compound & space group & method & remark & result \\
\hline
Ca6RhAu2 & P-62m & r2SCAN & - & elastic tensor component C11 62.7 GPa; elastic tensor component C12 31.5 GPa; elastic tensor component C13 33.3 GPa; elastic tensor component C33 59.7 GPa; elastic tensor component C44 26.1 GPa \\
Ca3Pd3Zn & Cmcm & r2SCAN & metallic, and in good metals electrons carry most of the heat & B/G 2.42; P-wave velocity V_P 4.21 km/s; shear wave velocity 2.18 km/s; mean sound speed 2.44 km/s; Debye temperature 259 K; amorphous limit of the lattice thermal conductivity 0.61 W/m·K \\